formula; symmetry; system; functional; calculated band gap [eV]
orthorhombic BaScCuTe3; Cmcm, #63; -; B3PW91; 1.3
orthorhombic Gd3YCu2O8; Amm2, #38; -; PBEsol; 0.0
orthorhombic Hf6CoPd2; Amm2, #38; (010)-oriented surface, 13.7 Å slab; BEEF-vdW; 0.0
cubic NbSi; P213, #198; (001)-oriented surface, 5.0 Å slab; HSE12s+SOC; 0.0
NbPt6Ni2; -; (100)-oriented slab, ~11 Å thick, indexed on the ordered crystal's axes, outermost Pt replaced by Pd; HSE06; 0.0
tetragonal MgSc4Ag5; P4/mmm, #123; (110)-oriented surface, 9.4 Å slab; HSEsol; 0.0
cubic Ni4AgS8; F-43m, #216; -; r2SCAN; 0.0
tetragonal RhAu4; I4/m, #87; (100)-oriented surface, 9.5 Å slab; HSEsol; 0.0